r2SCAN+rVV10 predicts that Cs2Hg3I8·H2O (Cm, No. 8) has a net moment of 0.00 μB/atom. DFT (r2SCAN) gives Ba2Pd3O4Cl2 (I4/mmm, No. 139) a density of 5.29 g/cm³, an energy above competing phases of 145 meV/atom and a cohesive energy of 4.30 eV/atom. DFT (r2SCAN) gives GaVO4 (I-4) a volume of 19.4 Å³/atom. DFT (r2SCAN) gives Cs3AgCoO4 (P1) a volume of 23.9 Å³/atom. hybrid DFT (HSE06) predicts that Tl2PbHgSe4 (I-42m, No. 121) has a theoretical least direct gap of 0.74 eV. DD-r2SCANH with spin-orbit coupling predicts that SrCO3 (R32, No. 155) has a theoretical band gap of 8.82 eV. r2SCAN+rVV10 predicts that Be3Mo4S11 (P-6, No. 174) has a density of 3.72 g/cm³, an energy above competing phases of 120 meV/atom and a cohesive energy of 4.82 eV/atom. r2SCAN+U gives LiMnO(SO4) (P-1, No. 2) a largest atomic moment of 3.29 μB, a magnetisation of 0.00 T and a lead of parallel spins over the best other order of -2 meV per magnetic atom. DFT (r2SCAN) predicts that LiCa2Mg (P4/mmm, No. 123) has a density of 1.45 g/cm³, an energy above competing phases of 20 meV/atom, a cohesive energy of 1.90 eV/atom and a states at Fermi level of 0.82 per eV per atom. DFT (r2SCAN) gives LaIr2SnGe (P4/nmm, No. 129) a bulk modulus of 151 GPa. r2SCAN+rVV10 predicts that HgAuI3 (Cc, No. 9) (without spin polarization) has a volume of 38.0 Å³/atom. DFT (r2SCAN) predicts that Ca3Au4Ga4 (Immm, No. 71) has a net moment of 0.00 μB/atom. DFT (PBE) gives ZnS2O7 (C2) a theoretical band gap of 4.23 eV. DFT (r2SCAN) gives LiHfIrSn (F-43m, No. 216) a volume of 17.3 Å³/atom. r2SCAN+rVV10 gives BaCu (P6_3/mmc, No. 194) a density of 4.79 g/cm³, an energy above competing phases of -14 meV/atom, a cohesive energy of 3.20 eV/atom and a states at Fermi level of 0.51 per eV per atom. DFT (r2SCAN) predicts that Cs2Pt3Te2O12 (P-1, No. 2) has an energy of formation of -1.05 eV/atom.